First-principles data

substitutional Cu on Al sites at the RuAl(110)/TiN(111) interface (N-terminated TiN), optimal segregation site, A = 1.64 nm² per solute, coincidence lattice of 13:21 surface meshes, azimuthal rotation 11.3°, TiN strained by 1.7% and -1.2% | DFT-r2SCAN (remark: an idealized interface, with no sites tried inside the TiN) | distance from the Cu solute to the nearest N atom: 1.87 Å | distance from the Cu solute to the nearest Ru atom: 2.54 Å | Bader charge of the Cu solute: 0.27 e | Hirshfeld magnetic moment of the Cu solute: 0.00 μB | site volume of the Cu solute from Voronoi tessellation: 12.6 Å3